When a top Hf atom (originally bonded to 4 O and 3 Cl) carrying 1 en (en = ethylenediamine) on chlorinated monoclinic HfO2(-111), with 9.2 Cl per nm² (1.31 nm² cell) is calculated with r2SCAN+rVV10 (remark: includes the strain of a crowded layer), the Hf Bader charge is 2.50 e, the overall QTAIM (Bader) charge of the ligands is 0.23 e, the Hf atom outward displacement is 3.33 angstrom, the length of the shortest bond between Hf and a surface atom is 2.52 angstrom and the remaining surface coordination of the Hf atom, ligands excluded is 4.
When a top Hf atom (originally bonded to already come out onto the surface, 6.3 Å from its site, and has 6 F) carrying 1 PMe3 on surface-fluorinated monoclinic HfO₂(1̄11) (F coverage: 18.3 atoms/nm²) (in a rebuilt form of the surface, 1.31 nm² cell) is calculated with r2SCAN+rVV10 (remark: a state may be metastable; the surface has many rebuilt forms, and lower ones may exist; the surface is metastable, as it has a lower form), the Hf Bader charge is 2.77 e, the overall QTAIM (Bader) charge of the ligands is 0.26 e, the Hf atom outward displacement is -0.14 angstrom, the length of the shortest bond between Hf and a surface atom is 2.07 angstrom and the remaining surface coordination of the Hf atom, ligands excluded is 3.
When a top Hf atom (originally bonded to 6 F) carrying 1 acnac (the surface has 1 F fewer; acnac = 4-iminopent-2-en-2-olate) on HfF4(100) (1.52 nm² cell) is calculated with r2SCAN+rVV10, the Hf Bader charge is 2.85 e, the overall QTAIM (Bader) charge of the ligands is -0.44 e, the Hf atom outward displacement is 0.08 angstrom, the length of the shortest bond between Hf and a surface atom is 2.07 angstrom and the remaining surface coordination of the Hf atom, ligands excluded is 5.